DFT results

r2SCAN with HSE06 band edges predicts that Sm substituting for K (SmK) in K₃(SeO₄)F (I4/mcm, no. 140) (Wyck. 8h, x/a = 0.19, y/b = 0.69, z/c = 0) (remark: further charges may be stable) has an emission width at 300 K (hole capture at charge 0) of 0.73 eV.

DFT-r2SCAN gives the (001) surface of CuNbTe2 (P21/m) (ending in Cu over Te) a surface energy of 0.54 J/m2.

DFT-HSE06 gives the (11-3) surface of Y6OsI10 (P-1) (ending in 4 I (out of Y4OsI10) over Y, Y4OsI6 (out of Y4OsI10) and Y, from the bulk band edges) an ionization energy of 4.52 eV.

RPA+ on r2SCAN's orbitals predicts that O diffusing interstitially in zinc-blende ZnS (charge state -2) (remark: this method missed its lab check) has a migration barrier (in all three dimensions) of 1.65 eV.

r2SCAN+rVV10 predicts that Ca₂Zn₂Bi₃ (101̄) (C2/m, no. 12) (Bi termination above Zn) has a work function of 4.42 eV.

r2SCAN with HSE06 band edges gives an Ag vacancy (VAg) in AgCu₂PS₄ (I4̄2m, no. 121) (growth conditions most conducive to defect formation) a formation energy with Fermi level at valence band top (charge 0) of 0.54 eV and a formation energy with Fermi level at valence band top (charge -1) of 0.64 eV.

r2SCAN+rVV10 predicts that Ba₂Sc₂Bi₂S (101) (I4/mmm, no. 139) (ScS termination above Ba and, on the other side, Ba termination above Bi) has a mean surface energy of 0.77 J/m² and a mean tensile surface stress averaged over directions of 0.7 N/m.

r2SCAN+rVV10 with HSE06 band edges gives H in an interstitial position (Hᵢ) in LaMg₃Bi₃ (R3̄, no. 148) a transition level above valence band (0/-1) of 0.01 eV and a transition level below conduction band (0/-1) of 1.03 eV.

r2SCAN+rVV10 gives BaSc₂Bi₂S (001) (P4/mmm, no. 123) (a half layer of Ba termination above Bi) a work function of 2.45 eV.

r2SCAN with HSE06 band edges gives a W self-interstitial (Wᵢ) in triclinic La₂W₂O₉ a unpaired electrons (charge +6) of 0.00, a unpaired electrons (charge +5) of 1, a unpaired electrons (charge +4) of 0.00, a unpaired electrons (charge +3) of 1, a unpaired electrons (charge +2) of 0.00 and a unpaired electrons (charge +1) of 1.

r2SCAN+rVV10 gives Sr₃Si₂As₄ (111̄) (C2/c, no. 15) (SrAs termination above Sr) an outer atoms move out from slab middle (As) of 0.04 Å and an outer atoms move out from slab middle (Sr) of 0.31 Å.

DFT-r2SCAN predicts that Ba₂SmCu₃O₆ (103) (P4/mmm, no. 123) (O termination above O and O) (remark: 4f moments left out) has a moment within spheres of topmost atoms (Cu) of 0.35 μB.